First-principles data

We ran MS0 on a (0001) film of Ti3Mo2 (about 9 Å thick ({111} on the underlying cubic axes), with V for the outermost Ti) and found that its mean density of states in a window of roughly ±0.2 eV centred on EF is 0.784 states/eV per atom, its electron spin polarization in an energy window around EF is 3.53 % and its largest atomic spin magnetic moment is 1.689 Bohr magnetons.
When the (112̄0) CuGaMn surface [P6̄m2] (thickness t = 4.1 Å) is calculated with DFT-PBEsol, the mean density of states in a window of roughly ±0.2 eV centred on EF is 0.839 states/eV per atom, the electron spin polarization in an energy window around EF is -50.29 % and the largest atomic spin magnetic moment is 3.325 Bohr magnetons.